At the DFT (r2SCAN) level, rhombohedral Li$_3$PtSn in #160 shows a net moment of 0.0 μB per atom. At the DFT (r2SCAN) level, orthorhombic PbGeF$_8$ in #65 shows a net moment of 0.0 μB per atom. At the r²SCAN+D4 level, monoclinic Al$_2$NbO$_5$F in #12 shows a net moment of 0.0 μB per atom. At the DFT (r2SCAN) level, tetragonal Zn$_2$TiO$_4$ shows a net moment of 0.0 μB per atom. According to r²SCAN+U, cubic Rb$_2$MnBr$_6$ in #225 has a net moment of 0.0 μB per atom. According to DFT (PBE), rhombohedral Ni$_3$SeS in #146 has a net moment of 0.0 μB per atom. According to r²SCAN+rVV10, trigonal Bi$_2$ZnTe$_4$ in #156 has a net moment of 0.0 μB per atom. At the HSE06+D3 level, trigonal Mg(IO$_3$)$_2$ in #143 shows a net moment of 0.0 μB per atom.